Calculated properties

RPBE//rev-vdW-DF2 gives formation of cyclo[CCHCH(O)CHCH]* and H* from cyclo[CH(O)CHCHCHCH]* on the Ir(100) facet (remark: not checked against measurements) a ΔE_r (each adsorbed species calculated separately) of 0.40 eV.

r2SCAN+rVV10//rev-vdW-DF2 gives the reaction CH3CH2OH* → CH3CH2O* + H* on Ru(0001) precovered with 2.9 CH2CHCH2 per nm² (1.02 nm² cell) (remark: not checked against measurements) a ΔE_r (each adsorbed species calculated separately) of -0.86 eV.

rev-vdW-DF2 predicts that the dissociation of adsorbed H2 into 2 adsorbed H on Al-terminated RuAl(100) precovered with O at 22.3 atoms/nm² (simulation cell of 1.07 nm² in the surface plane) (remark: not checked against measurements; the surface itself rearranges; may include a further rebuilding of the surface) has a ΔE_r (each adsorbed species calculated separately) of 0.02 eV.

optB88-vdW//rev-vdW-DF2 predicts that Al(CH3)2Cl2* → Al(CH3)Cl2* + CH3* on D0₂₃ ZrAl3(110) (Al-terminated) (remark: this method puts whole depositions too far uphill) has a ΔE_r (each adsorbed species calculated separately) of -0.33 eV.

HSE06-D3(BJ)//r2SCAN+rVV10 with a ωB97M-V cluster correction predicts that the etch step (*Ge)GeF3 → *GeF + GeF2(g) (GeF2 leaving; once the site has reacted with 2 HF) on H-terminated Ge(110) (one H per surface Ge atom) (periodic slab with a lateral area of 1.36 nm²) (remark: r2SCAN+rVV10 missed its lab check on desorption; may include the relief of strain in an etched pit) has a rxn energy (to sep. products) of 0.11 eV.

rev-vdW-DF2 gives the reaction CH3O* → CH3* + O* on Rh(100) (remark: not checked against measurements) a ΔE_r (each adsorbed species calculated separately) of -0.17 eV.

rev-vdW-DF2//r2SCAN+rVV10 predicts that the etch step *MoF5 + *F → MoF6(g) (the Mo is an adatom, and takes F from the terrace) on Mo(110) with a terrace F density of 8.0 per nm² (lateral cell area of 1.12 nm²) (remark: not checked against measurements; the product is barely a minimum) has a reaction energy to the adsorbed products, before desorption of 1.14 eV and a desorption energy of the product molecule of 2.68 eV.

r2SCAN+rVV10//rev-vdW-DF2 gives the reaction Hf(N(CH3)2)(NH3)(Cp)* → Hf(NH3)(Cp)* + N(CH3)2* on Hf/N-terminated HfN(100) (remark: this method puts whole depositions too far uphill) a ΔE_r (each adsorbed species calculated separately) of 0.60 eV.

rev-vdW-DF2 predicts that the reaction Al(N(CH3)2)Cl* → Al(N(CH3)2)* + Cl* on Al-terminated Ni2Al3(10-11) (remark: this method puts whole depositions too far uphill) has a ΔE_r (each adsorbed species calculated separately) of 0.01 eV.

HSE06-D3(BJ)//r2SCAN+rVV10 with a CCSD(T) cluster correction predicts that the reaction O-Al(iBu)2* → O-AlH(iBu)* + Me2C=CH2 (β-hydride elimination; following O-H* + Al(iBu)3 → O-Al(iBu)2* + isobutane; the grafted Al is bonded to one O and one OH of the surface) on hydroxylated α-cristobalite SiO2(101) (single silanols, 4.9 OH/nm²) (periodic cell with a 1.63 nm² cross section) (remark: not checked against measurements) has an E(separated products) − E(initial state) of 2.02 eV, a reaction energy to the adsorbed products, before desorption of 1.29 eV and a desorption energy of the gaseous byproduct of 0.73 eV.